DFT results

cubic Ti4ON3 [Pm-3m], (100) surface
functional: DFT-r2SCAN
surface energy γ: 1.4 J/m2

Ba3Ti4O9 [C2]
functional: r2SCAN+U
bulk elastic modulus: 132 GPa

triclinic Ag2F5 [P-1], (102) surface
functional: DFT-r2SCAN
surface energy γ: 0.4 J/m2

Ru4ZnSi3 [P4/mmm]
functional: DFT-r2SCAN
V/N: 12 A^3/atom